First-principles data

Calculations on a neutral Al vacancy (site 5 of 8) in Al8Se5S3 (space group P3m1) (48-atom cell) with PBE+D3(BJ) (remark: doubtful: the moment doesn't fit the electron count, so bands are partly filled on this k-mesh) yield a net μ$_{spin}$ per cell of 0.625 μB and a maximum local spin moment of 0.029 μB.

With HSE06@PBE, we obtain for the (010) AlGaAs$_2$ surface (space group Cm) (6.0 Å thick) an ionization energy of 5.8 eV.